Computed values

r²SCAN + T-matrix and Boltzmann transport predicts that Sr on Al's site in wurtzite AlN [P63mc] (charge -1, no free-carrier scattering, 1e20 defects/cm³, averaged over directions) (remark: this method missed its lab check on dopants that give free carriers; the defect's scattering is probably a little low) has a kL (T = 200 K) of 153 W/m-K, a kL (T = 400 K) of 94.1 W/m-K and a kL (T = 600 K) of 69.7 W/m-K.

HSE06 (partly with r²SCAN force constants) + T-matrix and Boltzmann transport predicts that a substitutional La impurity at the Al site in aluminum arsenide (neutral defects at 1e20 cm⁻³) (remark: the same calculation in r2SCAN missed its lab check; from a small supercell, whose images affect the defect strongly) has a kL (T = 200 K) of 32.5 W/m-K, a kL (T = 400 K) of 21.8 W/m-K and a kL (T = 600 K) of 16.7 W/m-K.

PBEsol (partly with r²SCAN force constants) + T-matrix and Boltzmann transport predicts that a substitutional Ge impurity at the C site in 4H-silicon carbide [P6_3mc] (4H, hex. C site, net charge +1, 1 unpaired spin, 1E+20 defects/cc, excl. free-carrier scattering, orientation avg.) (remark: the same calculation in r2SCAN missed its lab check on dopants that give free carriers; the defect's scattering is probably a little low; leaves out scattering by the defect's spin or reorientation; rough, as its electronic state depends on the k-points; sensitive to a small gap between the defect's levels) has a kL (T = 200 K) of 221 W/m-K, a kL (T = 400 K) of 107 W/m-K and a kL (T = 600 K) of 75.6 W/m-K.

PBEsol (partly with r²SCAN force constants) + T-matrix and Boltzmann transport predicts that a substitutional Sc impurity at the Si site in beta-silicon nitride (direction-averaged, q = -1, n_def = 1e20 cm⁻³, carrier-phonon scattering not included) (remark: the same calculation in r2SCAN missed its lab check on dopants that give free carriers; the defect's scattering is probably a little low; this method makes the pure crystal's conductivity far too high) has a kL (T = 200 K) of 92.6 W/m-K, a kL (T = 400 K) of 53.9 W/m-K and a kL (T = 600 K) of 39.2 W/m-K.

PBEsol (partly with r²SCAN force constants) + T-matrix and Boltzmann transport predicts that a substitutional W impurity at the In site in cubic indium oxide (1 × 10²⁰ cm⁻³ defects in the +3 charge state on C2 indium sites, excluding phonon scattering by free carriers) (remark: the same calculation in r2SCAN missed its lab check on dopants that give free carriers; the defect's scattering is probably a little low) has a kL (T = 200 K) of 15.4 W/m-K, a kL (T = 400 K) of 7.71 W/m-K and a kL (T = 600 K) of 5.40 W/m-K.

HSE06 (partly with r²SCAN force constants) + T-matrix and Boltzmann transport predicts that a substitutional W impurity at the Ga site in gallium arsenide (q = +1, S = 2/2, without phonon–carrier scattering, n_def = 1×10²⁰ cm⁻³) (remark: the same calculation in r2SCAN missed its lab check on dopants that give free carriers; the defect's scattering is probably a little low; leaves out scattering by the defect's spin or reorientation) has a kL (T = 200 K) of 36.6 W/m-K, a kL (T = 400 K) of 21.1 W/m-K and a kL (T = 600 K) of 14.9 W/m-K.

r²SCAN + T-matrix and Boltzmann transport gives Zn on In's site in wurtzite InN [P63mc] (charge -1, no free-carrier scattering, 1e20 defects/cm³, averaged over directions) (remark: this method missed its lab check on dopants that give free carriers; the defect's scattering is probably a little low) a kL (T = 200 K) of 133 W/m-K, a kL (T = 400 K) of 64.5 W/m-K and a kL (T = 600 K) of 41.5 W/m-K.

HSE06 (partly with r²SCAN force constants) + T-matrix and Boltzmann transport gives a substitutional Sb impurity in diamond (carbon) (charge-neutral paramagnetic centers with 1 unpaired electron, N_def = 1×10^20 cm^-3) (remark: the same calculation in r2SCAN missed its lab check; leaves out scattering by the defect's spin or reorientation; rough, as its electronic state depends on the k-points; the force constants are rough) a kL (T = 200 K) of 601 W/m-K, a kL (T = 400 K) of 404 W/m-K and a kL (T = 600 K) of 377 W/m-K.